DD-r²SCAN predicts that a complex of an indium atom occupying a hafnium lattice site and a niobium atom occupying a hafnium lattice site (In_{Hf}–Nb_{Hf}) in baddeleyite-type hafnia (ground-state configuration in each charge state) (remark: the supercell may bias an open shell's anisotropy; not checked against measurements) has a formation energy shift per percent of tensile biaxial (001) strain, q = +1, at E_F = E_V of 46 meV/% and a slope of defect formation energy vs. tensile strain, uniaxial stress along [100], charge +1, Fermi level at the valence band edge of 28 meV/%.
r²SCAN+rVV10 gives Mg-doped m-Hf₀.₇₅Zr₀.₂₅O₂ (P21/c), 3.12 cat% Mg, with 1.56% compensating O vacancies (fully relaxed, single Hf₂₃Zr₈MgO₆₃ SQS) (remark: not checked against measurements) an E − E_Pca2_1 of -40.6 meV per formula unit.